First-principles data

According to PBEsol ΔSCF on r²SCAN+rVV10 geometries, a Br atom (bonded to H, and to Hf of the surface) of intact adsorbed HBr on fluorinated m-HfO2(001) with 7.6 bridging F/nm² (coverage 0.95 × 10¹⁴ cm⁻²) (remark: not checked against measurements; one of several forms of this termination; the surface is metastable, as it has a lower form; at best metastable, as a reacted form is lower) has a Br 3d5/2 BE shift (reference: Br attached to H in HBr vapor) of -0.48 eV.

According to LC-ωPBE-D3(BJ)/SMD//B3LYP-D4, the aqueous cleavage of the Si-C bond of Si(OH)2F-CH2SiH3 (a cluster model of SiC or SiCO) by NH2O⁻ (3 further explicit waters, etchant at 1 mol/L, associative path) (remark: this method missed its lab check) has a relative Gibbs energy of the pre-reactive complex (25 °C, separated reactants as zero) of -33.3 kJ mol⁻¹, a ΔG‡(TS1) relative to separated reactants (Si–O formation + 2 H transfers, 25 °C) of 32.4 kJ mol⁻¹, a free energy of intermediate 1 (adduct) at 25 °C with respect to the separated reactants of -7.8 kJ mol⁻¹, a free energy of the second transition state (formation of the Si–O bond) relative to the isolated reactants at 25 °C of 56.7 kJ mol⁻¹, a second-intermediate free energy referenced to the free reactants (adduct, 25 °C) of 44.0 kJ mol⁻¹ and a relative free energy of the third TS with respect to the separated reactants, Si-C scission and H transfer at 25 °C of 110.4 kJ mol⁻¹.

According to r²SCAN on HSE06 geometries, Mg on Ga's site next to a vacancy of As in zinc-blende GaAs [F-43m] (charge +1, spin 1/2, about C3v symmetry, nucleus: Mg with 3 As at 2.55 to 2.56 Å, part of the defect, 4.09 Å from the atom with the most spin) (remark: this charge is never the stable one; not fully relaxed) has a ²⁵Mg quadrupolar coupling constant C_Q of 16.6 MHz and a site spin magnetisation (Voronoi-cell integration) of 0.127 electrons.

At the scalar-relativistic CCSD(T) level, an isolated pair of neutral Os and Hg atoms (lowest electronic state found, head-on collision, by centre-of-mass energy) (remark: not checked against measurements; lacks spin-orbit coupling, which matters here) shows a minimum internuclear distance at a collision energy of 30 eV of 1.579 angstrom and a minimum internuclear distance at a collision energy of 100 eV of 1.279 angstrom.

At the DFT (PBEsol) level, the band of the bend of GeH bonded to three Si (2 modes per cell) at the reacting site after the step H2O(g) → OH* + H* (at the two atoms of one dimer (bare Si and bare Ge)) on otherwise H-covered Si(001)-2×1 (2.4 nm² cell) (remark: not checked against measurements; the product may have lower forms) shows an out-of-plane IR intensity per cell of 0.5 km/mol.

According to HSE06 on r²SCAN geometries, an In atom (bonded to 5 O; 3.49 Å from the defect) at an O vacancy with one H 4.0 Å away (charge -1; as H on metal; the missing O was bonded to 2 In and 2 Zn; the metals nearest to the vacant site are Ga at 1.6 Å, In at 1.6 Å, Zn at 2.1 Å, Ga at 3.2 Å and Zn at 3.4 Å) in amorphous oxide with a metal composition of In:Ga:Zn = 3:1:1 (remark: such values missed their lab check, which had only other elements; a learned potential made the glass; it may ionize in a larger cell; metals trap two of the electrons, and in HSE06 such forms are almost never as stable as charge +1) has a ¹¹⁵In quadrupolar coupling constant C_Q of 195 MHz.

At the transition-state theory on RPBE//r²SCAN+rVV10 level, the reaction Al(CH3)2* → AlCH3* + CH3* (decomposition of an adsorbed fragment; the group's CH3 moves to a surface In atom that is bonded to its site, and its Al atom bonds to a surface P atom that is two bonds from its site) at two bonded surface atoms (In-CH3 and P-Al(CH3)2) on otherwise bare InP(110) (1.47 nm² surface cell) (remark: r2SCAN+rVV10 missed its lab check on barriers; the surface rearranged as it relaxed) shows a log10 of the rate coefficient in s⁻¹ for crossing the barrier from the path's starting point at 400 °C of 7.6, a log10 of the rate coefficient in s⁻¹ for crossing the barrier from the path's starting point at 550 °C of 8.6 and a log10 of the rate coefficient in s⁻¹ for crossing the barrier from the path's starting point at 700 °C of 9.2.

At the LAK ΔSCF on r²SCAN geometries level, the O atom (of those within 4 Å) whose 1s level changes most at an O vacancy holding two H (charge 0) in amorphous In-Ga-Zn oxide (In:Ga:Zn = 1:3:2) (remark: not checked against measurements; a learned potential made the glass; some sites aren't minima in HSE06; some sites include a lasting rearrangement of the glass) shows an O 1s XPS binding-energy shift from the element's mean in the defect-free film (8-site average) of -0.28 eV, an O 1s core-level binding energy shift relative to the O average in the defect-free film (minimum over 8 sites) of -1.16 eV, a maximum ΔE_B(O 1s) over 8 sites, referenced to the mean for O in the defect-free film of 0.42 eV and a 1-standard-deviation spread of the O 1s XPS chemical shift over 8 sites of 0.45 eV.

At the HISS level, an O vacancy near the interface of amorphous Al2O3 on amorphous SiO2 (0.9 Å into the amorphous SiO2 from interface 1, total charge 0, reaction: Si-Si + a free H atom → Si• + H-Si, or a bridge of H) (remark: one path at one site in one model; not checked against measurements) shows an energy of the transition state relative to the neutral site alone and a free H atom of 0.11 eV and a product-state energy relative to the neutral site and a H atom in vacuum of -0.22 eV.

At the DFT (r2SCAN) level, In_i diffusion in IrSi [Pnma, #62] (short axis b, intermediate axis a, long axis c) shows a QTAIM (Bader) net atomic charge of In at the saddle point of 0.81 e, a m_In at the TS of 0 Bohr magnetons, a saddle-point relaxation volume of 23.4 Å3, a closest In-Ir contact in the saddle-point configuration of 2.51 angstrom and a closest In-Si contact in the saddle-point configuration of 2.56 angstrom.

At the DFT (r2SCAN) level, O-vacancy defect near the interface of an amorphous La2O3 film on amorphous SiO2 (5.9 Å into the amorphous SiO2 from interface 1, total charge +1, reaction: Si-H-Si → Si-Si + H on a nearby anion) (remark: one path at one site in one model; the products have a lower arrangement; not checked against measurements) shows a reverse barrier of 1.16 eV and an E_FS − E_IS of 1.23 eV.

According to PBEsol ΔSCF on r²SCAN+rVV10 geometries, a surface Ge atom (bonded to 3 Ge, and to C of the adsorbate; 0.4 Å below the adsorbate-free surface's top heavy atom) beside reacted Pt(MeCp)Me3 (split into C8H13Pt (on Ge) and CH3 (on Ge)) on pristine p(2×2)-reconstructed Ge(100) with buckled dimers (coverage 0.78 × 10¹⁴ cm⁻²) (remark: its lab check passed, but had no case like this; a 3p hole stands in for the 3d one; other products may be lower) has a Ge 3d5/2 core ionization energy (relative to the vacuum level of the surface with no adsorbate, calibrated using one experimental peak) of 33.58 eV and a Ge 3d5/2 BE shift from the substrate signal of -0.24 eV.

According to r²SCAN ΔSCF on r²SCAN+rVV10 geometries, a surface O atom (bonded to Si, and to Hf of the adsorbate; accepting an H bond from N; 0.3 Å below the adsorbate-free surface's top heavy atom) beside intact adsorbed HfI4 on amorphous Si2N2O (NH2: 1.7 nm⁻², OH: 3.4 nm⁻², NH: 3.4 nm⁻²) (coverage 0.85 × 10¹⁴ cm⁻²) (remark: its lab check passed, but had no case like this; one small patch, and a learned potential made the glass; the surface is metastable, as it has a lower form; a bond of the surface opens) has an O 1s core ionization energy (relative to the vacuum level of the surface with no adsorbate, calibrated using one experimental peak) of 535.32 eV, an O 1s BE shift from the substrate signal of -1.03 eV, an O 1s XPS shift due to initial-state effects, measured from the substrate's own peak of -0.53 eV and a final-state relaxation term in BE(O 1s) − BE(substrate O 1s) of -0.50 eV.

At the harmonic transition-state theory on r²SCAN+rVV10//rev-vdW-DF2 level, *CH3OH → *CH2OH + *H on CH2CHCH2*-precovered Ir(211), 1.8 CH2CHCH2* nm⁻² (surface cell area 1.09 nm²) (remark: the same calculation in rev-vdW-DF2 missed its lab check on clean surfaces' barriers; any barrier to entering the layer is left out) shows a decadic logarithm of the reactive sticking coefficient at 300 °C in the absence of blocking by the layer of -0.1.

According to optB86b-vdW on r²SCAN geometries, Ni diffusion via vacancies in Al3Ru2 [I4/mmm, #139] (substitutional on the Al site, paired with an Al vacancy, chemical potentials limited by the elemental phases or spontaneous vacancy formation, competing compounds neglected) (remark: the same calculation in r2SCAN missed its lab check; an upper bound; diffusion in real samples may be far faster) has an activation energy of diffusion with equilibrium vacancies, Ru-rich of 2.61 eV and an activation energy of diffusion with equilibrium vacancies, Al-rich of 3.72 eV.

At the rev-vdW-DF2 level, an ordered monolayer of the carboxylic acid C12H25NO2 (R-COOH → RCOO* + ½ H2, R = 11-aminoundecyl) on bare Cu(100) (3.94 molecules per nm², 1 per cell) (remark: not checked against measurements) shows a ΔE_rxn per molecule (vs uncoated surface + gas, negative if favourable) of -1.88 eV, a reaction energy per unit area relative to the uncoated surface and gas-phase molecules (negative = favorable) of -7.4 eV/nm² and a Φ_bare of 4.82 eV.

According to DFT (r2SCAN), substitutional Os on the Ga site in GaN (ground-state configuration in each charge state) (remark: not checked against measurements) has a relaxation volume in charge state +1 with the Fermi level at the valence band maximum of 4.2 Å3, a defect relaxation volume in charge state +1 at E_F = E_CBM of 9.9 Å3, a rate of change of the formation energy with equibiaxial tensile strain in (001), charge +1, Fermi level at the top of the valence band of -127 meV/% and a ∂E_form/∂ε for [100] uniaxial loading with free lateral relaxation, tensile strain positive, charge +1, Fermi energy at the VBM of -43 meV/%.

According to transition-state theory with Eckart tunneling on PW6B95-D3(BJ)//ωB97X-D3(BJ), the gas-phase ligand exchange Ir(acac)(cod) + SiH(CH3)3 → IrH(cod) + Si(CH3)3(OC(CH3)(CHC(CH3)(O))) (acac: acetylacetonate, cod: 1,5-cyclooctadiene) (remark: not checked against measurements; one step's saddle wasn't found in DFT) has a log₁₀[k_∞(100 °C)/(cm³ molec⁻¹ s⁻¹)] of -30.0, a log₁₀[k_∞(200 °C)/(cm³ molec⁻¹ s⁻¹)] of -27.1, a log₁₀[k_∞(300 °C)/(cm³ molec⁻¹ s⁻¹)] of -25.1 and a log₁₀[k_∞(400 °C)/(cm³ molec⁻¹ s⁻¹)] of -23.7.

At the DD-r²SCAN level, substitutional Cl on the Te site next to a missing Cd atom in CdTe (ground-state configuration in each charge state) (remark: not checked against measurements) shows a lowest principal value of the elastic dipole tensor for q = +1, E_F = E_VBM (positive = expansive) of -5.5 eV, an intermediate principal double-force moment of the defect (elastic dipole, positive = expansive), charge +1, Fermi level at the top of the valence band of -0.6 eV and a P_1 in the +1 charge state for E_F = E_v (elastic dipole principal values ordered P_1 ≥ P_2 ≥ P_3, positive for dilatation of the crystal) of 0.7 eV.

According to PBEsol on r²SCAN+rVV10 geometries, a cell of 16 SrO formula units in the NaCl structure with 8 Ba substituting for Sr (single SQS, zero stress, space group P1, pseudocubic axes with a ≤ b ≤ c) (remark: not checked against measurements) has an a-axis Born effective charge averaged over the Ba atoms of 2.74 e, a mean barium dynamical effective charge along the b axis of 2.76 e, a Born effective charge along c averaged over all Ba ions of 2.76 e, an a-axis Born effective charge averaged over the Sr atoms of 2.47 e, a mean strontium dynamical effective charge along the b axis of 2.46 e and a Born effective charge along c averaged over all Sr ions of 2.46 e.

At the PBE0-D3(BJ) on r²SCAN+rVV10 geometries level, the reaction Si-O + HBr → Si-Br + H-O of one molecule with one Si-O bond in normal-density SiO2 continuous random network generated by bond switching (for one representative 1.61 Å Si–O bond, attacked Si coordinated by 4 O, leaving O by 2 Si, Si–O–Si angle 146°) (remark: the glass is a bond-switching model) shows a theoretical E_g(Γ) before the molecule arrives of 8.31 eV and a theoretical Γ-point band gap of the supercell in the pre-reaction complex of 6.82 eV.

At the PBEsol on r²SCAN geometries level, Al on Zr's site at the coherent twin boundary through the cations on (111) in ZrN [Fm-3m] (remark: not checked against measurements) shows a segregation energy at the site closest to the fault plane (negative = bound) of 1.313 eV and a ΔE_seg (most favorable site near the fault, negative = segregation favored) of -0.110 eV.

At the transition-state theory on r²SCAN+rVV10 level, the etch step CH3F(g) → CH3 (on 1 Ru) + F (on 1 Ru) (CH3F breaking its C-F bond) on bare RuO2(110) (1.18 nm² cell) (remark: not checked against measurements; r2SCAN+rVV10's magnetism here may be an artefact) shows a log10 of the rate per vacant site in s⁻¹ for barrier crossing from the gas phase, 1 Torr and 250 °C of -1.6, a log10 of the rate per vacant site in s⁻¹ for barrier crossing from the gas phase, 1 Torr and 600 °C of 0.4, a log10(k/s⁻¹) from the adsorbed state at 25 °C of -8.6, a log10(k/s⁻¹) from the adsorbed state at 250 °C of 0.8 and a log10(k/s⁻¹) from the adsorbed state at 600 °C of 5.9.

At the PBEsol on HSE06 geometries level, substitutional W on the Hf site next to a missing O atom in HfO4Zr [Pc, #7] (polar orthorhombic phase, Hf and Zr in alternate (001) planes, charge +1, spin 1/2, on the O site with 2 Hf and 2 Zr at a mean 2.19 Å, about C1 symmetry, nucleus: W with 6 O at 1.94 to 2.16 Å, part of the defect and with the most spin) shows a site spin magnetisation (Voronoi-cell integration) of 0.703 electrons.